Task: estimate the PET-OMAD-S (machine-learned potential) result for Nb5MoN6 [Amm2] (remark: without LO-TO splitting).
Answer: highest optical phonon frequency at Γ 656 cm^-1

Q: What does SevenNet-0 (machine-learned potential) give for HfNbO8Zr2 [C222]?
A: The K_0 is 154 GPa.

Q: What does r2SCAN meta-GGA give for Ti2IrNiSi2 [P21/m]?
A: The average volume per atom is 14 Å^3/atom.

Q: What does HSE06@PBE give for Al2As3Ga [I-4m2] (-2% (001) biaxial strain)?
A: The calculated electronic band gap is 2.0 eV.